Simulation summary

Formula; Symmetry; Theory; Shear modulus μ [GPa]; Elastic modulus (E) [GPa]; Poisson's coefficient ν; Calculated density [g/cc]; Bulk modulus (K) [GPa]; A_U
Ca4ScPd5; P4/mmm; r2SCAN meta-GGA; 26.5; 70.3; 0.33; 5.90; 68.2; 0.16
BaCdBiF; P4/nmm; r2SCAN+rVV10; 21.1; 54.3; 0.29; 7.54; 40.9; 0.77
La₃Bi₂S; P3̄m1; r2SCAN+rVV10; 34.4; 87.0; 0.26; 7.41; 61.4; 1.6
AuInS2; P63/mmc; r2SCAN meta-GGA; 17.3; 47.9; 0.38; 6.55; 58.8; 6.8